Within r2SCANh, Mg4Hg3ZnSi8P16 in I-4 is found to have a calculated electronic band gap E_g with SOC included of 2.15 eV, a mass density of 3.74 g cm⁻³ and a formation energy ΔE_cp relative to the most competing phases of 6 meV atom⁻¹.
Within HSE06, Ag₁₆InAl₇B₈O₃₂ in I4̄, no. 82 is found to have a calculated electronic band gap E_g with SOC included of 1.92 eV, a mass density of 6.15 g cm⁻³ and a formation energy ΔE_cp relative to the most competing phases of 83 meV atom⁻¹.